Simulation summary

With PBEsol ΔSCF on r2SCAN+rVV10 geometries, we obtain for an Al atom (in AlCl3; bonded to 3 Cl, and to 2 Si and 2 Ti of the surface) of reacted AlCl3 (inserted into a surface bond) on clean (001) face of TiSi₂ in the C54 structure (areal coverage of 0.64 per square nanometer) (remark: not checked against measurements; the thin slab distorts; the surface is metastable, as it has a lower form; other products may be lower) an Al 2p3/2 BE shift from Al with 3 bonded Cl neighbors in AlCl₃ vapor (WF of the adsorbate-free surface added) of -4.26 eV.
With PBEsol ΔSCF on r2SCAN+rVV10 geometries, we obtain for an Al atom (in AlCl2; bonded to 2 Cl, and to 2 O of the surface) of the adsorbed product of the step O-H* + AlCl3 → O-AlCl2* + HCl on low-cristobalite SiO₂ (101) facet terminated by single silanols at 4.9/nm² (areal coverage of 0.61 per square nanometer) (remark: not checked against measurements; the product may have lower forms) a ΔBE(Al 2p3/2) vs. gas-phase AlCl₃ (reference Al bonded to 3 Cl) of -1.64 eV.
Calculations on a surface Al atom (bonded to 6 Ru and 2 Al, and to O of the adsorbate; 0.1 Å above the adsorbate-free surface's top heavy atom) beside intact adsorbed acetylacetone (enol) on clean RuAl(110) (areal coverage of 1.00 per square nanometer) with r2SCAN ΔSCF on r2SCAN+rVV10 geometries (remark: its lab check passed, but had no case like this) yield an Al 2p3/2 core-level shift with respect to the substrate line of 0.74 eV, an Al 2p3/2 initial-state shift vs. the substrate line of 0.84 eV and an Al 2p3/2 XPS shift due to final-state effects, measured from the substrate's own peak of -0.10 eV.
Calculations on a surface Al atom (bonded to 3 N, and to Cl of the adsorbate; level with the adsorbate-free surface's top heavy atom) beside intact adsorbed MoO2Cl2 on clean AlN(101̄0) (areal coverage of 1.08 per square nanometer) with r2SCAN ΔSCF on r2SCAN+rVV10 geometries (remark: its lab check passed, but had no case like this; partly dissociated, with a bond stretched by over 18%; at best metastable, as a reacted form is lower) yield an Al 2p3/2 core-level shift with respect to the substrate line of 1.28 eV, an Al 2p3/2 initial-state shift vs. the substrate line of 1.18 eV and an Al 2p3/2 XPS shift due to final-state effects, measured from the substrate's own peak of 0.10 eV.